First-principles data

* Mo3Ir [Pm-3n], Cd substituting for Mo, 1 in 24: r2SCAN+D3(BJ) density of states within about 0.4 eV of the Fermi energy 0.917 states/eV per atom
* Hf3Rh2CuGaAl2 [Cm], Ge substituting for Al, 1 in 6: hybrid DFT (HSE06) (remark: doubtful: the average over energy may be far from the value at the Fermi level itself, and can even change the other way) density of states within about 0.4 eV of the Fermi energy 0.242 states/eV per atom